LaCaSe2 (I4_1/amd), sulfur substituting for selenium, 1 out of 16 | r²SCAN | ΔE_sub -0.28 eV
V5MnSi2 (P-4m2), Ni substituting for Si, 1 in 8 | PBEsol | ΔE_sub 2.11 eV
SnZn4GeO8 (I-4m2), antimony substituting for zinc, 1 out of 8 | PBEsol (remark: doubtful) | ΔE_sub 2.07 eV
Rh2RuYC (Cmmm), silver substituting for rhodium, 1 out of 12 | PBEsol | ΔE_sub 1.55 eV
wolframite-type GaTaO4 (P2/c), Rh substituting for Ga, 1 in 4 | PBEsol | ΔE_sub 3.13 eV
Sr2GeO4 (P21/c), Rb substituting for Sr (8-fold site), 1 in 8 | PBEsol | ΔE_sub 5.02 eV
Sn7Ti10 (P-31m), scandium substituting for titanium (14-fold site), 1 out of 20 | PBEsol | ΔE_sub -0.06 eV
FeRuZrSc (F-43m), tantalum substituting for zirconium, 1 out of 8 | SOGGA (remark: doubtful) | ΔE_sub -0.20 eV